Calculated properties

When Ge (Fd-3m) is measured, the Knoop hardness is 780 kgf/mm² (diamond, 300 K), the longitudinal speed of sound is 5.295 km/s (cubic, 0 K), the transverse speed of sound is 3.1 km/s (293 K) and the Debye temperature is 366 K (calorimetric, low-temperature limit). PET-OMAD-S (machine-learned potential) gives diamond-cubic Ge (Fd-3m) an empirical-model Hv of 5.956 GPa, a longitudinal wave velocity of the polycrystalline aggregate of 4.681 km s⁻¹, a transverse wave speed c$_{T}$ in a polycrystalline solid of 2.731 km s⁻¹ and an elastic Debye temperature θ$_{D}$ of 318.0 K.